Computed values

We ran r2SCAN meta-GGA on silica (SiO2) (#136) (rutile-type structure, in tension along [100], other stresses relaxed) and found that its lateral strain normal to both the tensile axis and [010] at 1% elongation is -0.2 %, its lateral strain normal to both the tensile axis and [010] at 2.5% elongation is -0.4 %, its lateral strain normal to both the tensile axis and [010] at 5% elongation is -0.9 %, its lateral strain normal to both the tensile axis and [010] at 7.5% elongation is -1.4 % and its lateral strain normal to both the tensile axis and [010] at 10% elongation is -1.9 %. When boron arsenide (BAs) (#216) (under a constant hydrostatic pressure of 4 GPa, in tension along [100], other stresses relaxed, stress and strain counted from the hydrostatic state) is calculated with r2SCAN meta-GGA, the [010] lateral strain at a longitudinal tensile strain of 30% is -1.8 %, the [010] lateral strain at a longitudinal tensile strain of 32.5% is -2.1 %, the [010] lateral strain at a longitudinal tensile strain of 35% is -2.4 % and the [010] lateral strain at a longitudinal tensile strain of 37.5% is -3.1 %.